DFT results

With r²SCAN+rVV10, we obtain for a surface C atom (bonded to 4 Si; 1.5 Å below the surface's top heavy atom; one of 8 alike) of bare 4H-SiC(11-20) a shortest C–Si bond of 1.85 Å and a max. C-Si bond distance of 1.93 Å.